DFT results

Q: What does transition-state theory on r2SCAN+rVV10 give for the reaction O-H* + HfCl4 → O-HfCl3* + HCl on methylated amorphous SiO2 (a model of SiOCH), with 2.8 Si-CH3 and 1.4 OH per nm² (1.45 nm² cell, gas at 10 Pa) (remark: this method missed its lab check on sticking probabilities; one patch of a glass that a learned potential made; the slab may have a lower form)?
A: The log10 of the net rate per site in s⁻¹ at 150 °C, ignoring competing reactions is 3.4, the log10 of the net rate per site in s⁻¹ at 250 °C, ignoring competing reactions is 2.7, the log10 of the net rate per site in s⁻¹ at 350 °C, ignoring competing reactions is 2.3 and the log10 of the net rate per site in s⁻¹ at 450 °C, ignoring competing reactions is 1.9.

Q: What does transition-state theory on rev-vdW-DF2//r2SCAN+rVV10 give for the reaction Ta(NMe2)5 → TaC8H23N4* + C2H6N* + H* (in which further bonds part too; Ta(NMe2)5 = pentakis(dimethylamido)tantalum) on bare molybdenum(110) (10 Pa gas pressure, 1.12 nm² cell) (remark: this method missed its lab check on sticking probabilities; a lower path may exist; other bonds change too; the adsorbed molecule has a nearly broken bond)?
A: The log10 of the net rate per site in s⁻¹ at 150 °C, ignoring competing reactions is 4.1, the log10 of the net rate per site in s⁻¹ at 250 °C, ignoring competing reactions is 4.1, the log10 of the net rate per site in s⁻¹ at 350 °C, ignoring competing reactions is 4.0 and the log10 of the net rate per site in s⁻¹ at 450 °C, ignoring competing reactions is 4.0.